Computed values

compound; symmetry; system; functional; remark; result; measured
(110)-oriented Ca5RhPd4 surface; P4/mmm; 7.4 Å film; DFT (PBEsol); -; surface energy 0.94 J/m2; -
BaAuIn2Ge; I4mm; magnesium atom occupying an indium lattice site, 1 in 10; r2SCAN meta-GGA; -; density of states within about 0.4 eV of the Fermi energy 0.329 states/eV per atom; -
YScSe2; P-3m1; neutral scandium antisite on the yttrium site, 36-atom cell; HSE06 hybrid DFT; -; density of states within about 0.4 eV of the Fermi energy 0.470 states/eV per atom; -
HfNi3Ge2; P63/mmc; neutral hafnium vacancy, 36-atom cell, from the pure elements; rVV10; doubtful: it includes the strain energy of another functional's geometry; defect formation enthalpy ΔH_f 2.26 eV; -
(010)-oriented HgZnSSe surface; Pm; 14.1 Å film; PET-MAD-S 1.6 (machine-learned potential); -; surface energy 0.25 J/m2; -
caesium hexachloroantimonate (CsSbCl6); R-3; -; evGW0@r²SCAN; -; calculated ε(lowest unoccupied) − ε(highest occupied) 5.193 eV; -
CsScMnBr6; P312; (11-20) surface, 13.6 Å film; r²SCAN+rVV10; -; total magnetic moment per atom 0.56 Bohr magnetons per atom; -
ScV2Ga4; I4/mmm; (101) surface, 12.0 Å film; DFT-LDA; doubtful: it includes the strain energy of another functional's geometry; surface energy 1.88 J/m2; -
Y10Sn3Te3; P-62m; -; r2SCAN meta-GGA; -; "lattice parameter a 9.011 Å; c 6.337 Å"; -
Pb3SnS4; P21/m; -; DFT (PBEsol); -; volume 25.2 Å³ per atom; -
Ta4V3Rh; P4/mmm; titanium atom occupying a vanadium lattice site (site 3 of 3), 1 in 12; r²SCAN+rVV10; -; substitution energy 0.42 eV; -
Ti3Ga; Pm-3n; -; r²SCAN+SOC; -; density of states within about 0.4 eV of the Fermi energy 1.252 states/eV per atom; -
Ca8Bi3AsO2; Amm2; -; SCAN; -; direction-averaged hole mass m_h (harmonic mean) 0.234 mₑ; -
Pd2Mn2PtNi2; Amm2; -; MACE-MPA-0 (machine-learned potential); not the ground state; bulk modulus 153 GPa; -
(11-20)-oriented In2Ga2P3As surface; P3m1; 10.1 Å film; DFT (PBEsol); -; CBM depth below vacuum 3.91 eV; -
K3ScH4F2; P-1; -; PET-MAD-S 1.6 (machine-learned potential); -; θ_D^el 314.3 K; -
ScRhAu2; P4/mmm; tungsten atom occupying a scandium lattice site, 1 in 8; DFT-LDA; doubtful: it includes the strain energy of another functional's geometry; substitution energy 4.95 eV; -
Y3Ag8; -; (001)-oriented film, about 11 Å thick ({210} on the underlying cubic axes), with Au for the outermost Ag; DFT (PBEsol); -; density of states within about 0.2 eV of the Fermi energy 0.607 states/eV per atom; -
CoFe; Pm-3m; -; DFT (PBEsol); -; "lattice parameter a 2.797 Å; mass per unit volume 8.707 g/cm³; ⟨d_NN⟩ 2.423 Å; minimum nearest-neighbour distance 2.423 Å"; a = 2.85 Å (simple cubic), density = 8.2 g/cm³ (wairauite)
ZrAg2In; P4mm; neutral indium antisite on the zirconium site, 32-atom cell, from the pure elements; DFT (PBEsol); -; defect formation enthalpy ΔH_f 0.10 eV; -
(100)-oriented InGa2P3 surface; C2; 5.9 Å film; HSE06 hybrid DFT; -; "⟨d_NN⟩ 2.375 Å; separation of the film's two opposite outermost atomic planes 4.282 Å; minimum nearest-neighbour distance 2.314 Å"; -
NaCNS; Pnma; -; DFT (PBEsol); -; ΔH_f -0.34 eV atom⁻¹; formation enthalpy = -171 kJ/mol
TiWRu3Co3; P-4m2; neutral cobalt antisite on the ruthenium site (next to 6 Co, 2 Ru, 2 Ti and 2 W), 32-atom cell; HSE06 hybrid DFT; -; density of states within about 0.4 eV of the Fermi energy 0.639 states/eV per atom; -
Ba2Cu2S3O; Fmmm; -; HSE06 hybrid DFT; -; volume 22.2 Å³ per atom; -
In3Se2S; C2/m; germanium atom occupying an indium lattice site (site 3 of 3), 1 in 18; HSE06+D3(BJ); -; "calculated widest DOS gap near the Fermi level E_F 0.997 eV; calculated ε(lowest unoccupied) − ε(highest occupied) 0.000 eV"; -
BaLaNO; Pmc21; neutral nitrogen self-interstitial, 32-atom cell; HSE06 hybrid DFT; -; maximum change in position of a host atom 0.236 Å; -
ordered InSe0.75S0.25; P2/m; -; rVV10; without LO-TO splitting; highest optical phonon frequency at Γ 258 cm⁻¹; -
TaPd3; Pmmn; -; r²SCAN+SOC; -; density of states within about 0.2 eV of the Fermi energy 0.482 states/eV per atom; -
Cr4ZnC2P; P-6m2; aluminum atom occupying a zinc lattice site, 1 in 4; PBEsol+DMFT; -; "highest long-lived on-site d-electron moment in the paramagnetic (PM) phase 0.622 μB; maximum equal-time d-shell moment 2.103 μB"; -
Li2Mg3CdSc2Te8; C2; -; DFT (PBEsol); -; volume 33.1 Å³ per atom; -
Zr2Sb; I4/mmm; -; r²SCAN+SOC; doubtful: it includes the strain energy of another functional's geometry; ΔH_f -0.75 eV atom⁻¹; -
Cs3AgO; P63/mmc; -; evGW@r²SCAN; -; calculated band-gap energy 2.46 eV; -